First-principles data

At the transition-state theory on optB88-vdW//r2SCAN+rVV10 (no better than guessing on published processes) level, the initial uptake of MoCl5 with no inhibitor on bare Mo(110) versus 4H-SiC(0001), with one H on each top Si atom (precursor at 10 Pa) (remark: r2SCAN+rVV10 missed its lab check on sticking probabilities; first steps on ideal surfaces, not a film's selectivity; the limits are for a further step that takes 1 s or no time; this approach missed its lab check on selectivity; uptake on H-terminated SiC is rough; uptake on Mo(110) may be too high) shows a log10(r_Mo(110) / r_H:SiC), lower limit, at 250 °C of 14.3, a log10(r_Mo(110) / r_H:SiC), lower limit, at 400 °C of 12.1, a log10(r_Mo(110) / r_H:SiC), lower limit, at 550 °C of 10.7, an upper limit of log10 of the uptake rate on Mo(110) over that on H-terminated SiC at 250 °C of 20.4, an upper limit of log10 of the uptake rate on Mo(110) over that on H-terminated SiC at 400 °C of 16.9 and an upper limit of log10 of the uptake rate on Mo(110) over that on H-terminated SiC at 550 °C of 14.6.